Computed values

Compound; System; Method; Remark; Change in the electron barrier on polarization switching (pointing away from the electrode minus toward it) [eV]
a shorted capacitor of polar (Pca21) Hf0.5Zr0.5O2 (111) between Rh(111) electrodes; 6 cation planes thick, ordered alloy, fcc Rh strained to fit the film, abrupt single-domain model, polarization counted from cubic fluorite, with 1/2 O removed and 1/2 F added for each outermost cation at its top interface, at the bottom electrode; PBEsol with a finer k-mesh on r²SCAN+rVV10 geometries; "the same calculation in r2SCAN+rVV10 missed its lab check; includes any change in the interface's bonding"; -0.12
a shorted capacitor of polar (Pca21) HfO2 (001) between N-ended VN(111) electrodes; 8 cation planes thick, rock-salt VN strained to fit the film, abrupt single-domain model, polarization counted from cubic fluorite; PBEsol with a finer k-mesh on r²SCAN+rVV10 geometries; "the same calculation in r2SCAN+rVV10 missed its lab check; an electrode reconstructed; includes any change in the interface's bonding"; -1.93
MFM capacitor at V = 0 (film: Pca21 Hf0.5Zr0.5O2 (001), both electrodes: W (110)); 8 cation planes thick, ordered alloy, bcc W strained to fit the film, abrupt single-domain model, polarization counted from cubic fluorite, with Mg in place of all the outermost cations and 1 O removed for each outermost cation at its top interface, at the bottom electrode; RPBE on r²SCAN+rVV10 geometries; "the same calculation in r2SCAN+rVV10 missed its lab check; includes any change in the interface's bonding"; -0.30
slab of hexagonal wurtzite Al0.86B0.14N(0001) in contact on both sides with the (0001) surface of short-circuited ruthenium electrodes; single-domain film 8 cation planes thick, less abundant cation ordered in zigzag chains, hexagonal close-packed ruthenium strained to match the film; PBEsol with a finer k-mesh on r²SCAN+rVV10 geometries; "the same calculation in r2SCAN+rVV10 missed its lab check; an interface reacted; includes any change in the interface's bonding"; -0.63